Simulation summary

With LDA, we obtain for VMn$_{2}$Al (Pm-3m, No. 221) (remark: doubtful) a net magnetic moment μ of 0.48 Bohr magnetons per atom. Experimentally, VMn2Al (L2_1 Heusler, Fm-3m) has a saturation moment per atom of 0.5 μB.